## melt-quenched amorphous InGaZnO4 (quench rate 270 K/ps), metal with a share of the trapped electrons at an O vacancy (charge 0)
HSE06 on r²SCAN geometries results
remark: such values missed their lab check; a learned potential made the glass; some sites aren't minima in HSE06; some sites include a lasting rearrangement of the glass
mean absolute ⁶⁷Zn quadrupolar coupling constant C_Q over 11 sites where that atom is Zn: 26.1 MHz
minimum magnitude of the ⁶⁷Zn quadrupolar coupling constant C_Q over 11 sites where that atom is Zn: 9.6 MHz
11-site maximum of the magnitude of C_Q = eQV_zz/h for Zn-67 where the atom in question is Zn: 47.8 MHz
1σ scatter of absolute ⁶⁷Zn C_Q values over 11 sites occupied by Zn: 12.8 MHz